Compound & Symmetry & Method & Result \\
\hline
Ag1 Hf3 Pd12 & P4/mmm, no. 123 & DFT (r2SCAN) & mean Bader effective charge Q_B of Hf 1.85 e; mean Bader effective charge Q_B of Pd -0.47 e; mean Bader effective charge Q_B of Ag 0.11 e \\
Ce1 Cu2 O10 Ru1 Sr2 Y1 & I4mm, no. 107 & DFT (r2SCAN) & nearest-neighbour bond length d(Cu–O) 1.92 Å; nearest-neighbour bond length d(Ru–O) 1.92 Å; nearest-neighbour bond length d(Ce–O) 2.27 Å; nearest-neighbour bond length d(Y–O) 2.33 Å; nearest-neighbour bond length d(Sr–O) 2.72 Å \\
Ni1 Rh2 Zn4 & I4/mmm, no. 139 & DFT (r2SCAN) & atomic volume 14 A^3/atom \\
Ag1 Au1 Se3 Te1 & P2_1/m, no. 11 & r²SCAN+rVV10 & single-crystal elastic constant C11 37.7 GPa; single-crystal elastic constant C12 32.6 GPa; single-crystal elastic constant C13 16.1 GPa; single-crystal elastic constant C22 63.3 GPa; single-crystal elastic constant C23 17.6 GPa; single-crystal elastic constant C33 109 GPa \\
Ba1 Mg2 Pb2 & P4/nmm, no. 129 & DFT (r2SCAN) & mean Bader atomic volume of barium 31.1 Å3; mean Bader atomic volume of magnesium 9.3 Å3; mean Bader atomic volume of lead 51.6 Å3 \\
Ce3 O7 Pu1 & Cmcm, no. 63 & r²SCAN+U & mean Bader atomic volume of cerium 17.1 Å3; mean Bader atomic volume of plutonium 16.9 Å3; mean Bader atomic volume of oxygen 14.4 Å3 \\
Ca2 Ge1 Pd3 Si4 & P-4m2, no. 115 & DFT (r2SCAN) & abs(C_Q) for Ge 40.5 MHz; highest NQR transition frequency for Ge 6.75 MHz \\
Au1 In1 Te2 & P3m1, no. 156 & hybrid DFT (HSE06) & calculated band-gap energy 0.0 eV \\
Ga6 Mn1 Y1 & P4/mmm, no. 123 & DFT (r2SCAN) & electric field gradient V_zz at Y 5.65 ×10²¹ V/m²; η_Q(Y) 0.00; electric field gradient V_zz at Mn -4.35 ×10²¹ V/m²; η_Q(Mn) 0.00; abs(C_Q) for Mn 34.7 MHz; highest NQR transition frequency for Mn 10.4 MHz \\
Cu1 Pd2 Pt2 & Immm, no. 71 & DFT (r2SCAN) & electric field gradient V_zz at Pd 1.35 ×10²¹ V/m²; η_Q(Pd) 0.95; abs(C_Q) for Pd 21.6 MHz; highest NQR transition frequency for Pd 5.75 MHz; electric field gradient V_zz at Cu -0.82 ×10²¹ V/m²; η_Q(Cu) 0.87 \\
C26H39Cl2N2O4Sc & C2, no. 5 & r²SCAN+rVV10 & 2p orbital population per C atom (occupied states) 2.9; mean energy of the filled carbon 2p states measured from the valence band edge -4.77 eV; 2p orbital population per O atom (occupied states) 4.3; mean energy of the filled oxygen 2p states measured from the valence band edge -4.63 eV; 3p orbital population per Cl atom (occupied states) 5.6; mean energy of the filled chlorine 3p states measured from the valence band edge -1.40 eV \\
Ni1 Te3 Y4 & Cmmm, no. 65 & r²SCAN+rVV10 & nearest-neighbour bond length d(Y–Ni) 2.74 Å; nearest-neighbour bond length d(Y–Te) 3.04 Å \\
C2 In1 Nb4 Sn1 & P-6m2, no. 187 & DFT (r2SCAN) & 5s orbital population per Sn atom (occupied states) 1.3; occupied Sn 5s band center relative to the Fermi level -8.09 eV; 5p orbital population per Sn atom (occupied states) 2.7; occupied Sn 5p band center relative to the Fermi level -3.82 eV; 2p orbital population per C atom (occupied states) 3.1; occupied C 2p band center relative to the Fermi level -4.73 eV \\
B2 Na3 O6 Sc1 & P2_1/c, no. 14 & r²SCAN shifted to the HSE06 gap & refractive index n for 589 nm light polarised at 8° to the c axis 1.63; index of refraction along b at a wavelength of 589 nm 1.70; n(589 nm) nearly ⊥ bc 1.71 \\
C15H16O4S & P-1, no. 2 & r²SCAN+rVV10 & ratio of bulk modulus to shear modulus 2.51; longitudinal speed of sound 3.49 km/s; shear-wave speed c_s 1.78 km/s; average elastic wave velocity v_m 2.00 km/s; Θ_D 283 K; κ_L,min 0.89 W/(m K) \\
La1 P1 Pd2 Si1 & I4mm, no. 107 & hybrid DFT (HSE06) & calculated band-gap energy 0.0 eV \\